acetylacetone (enol) adsorbed on Mo(110), with half a layer of O in threefold hollows (2×1), intact molecule, surface coverage 0.89 nm^-2 by vdW-DF2 (remark: at best metastable, as a reacted form is lower in r2SCAN+rVV10) -> shortest adsorbate–surface O–Mo distance 2.36 Å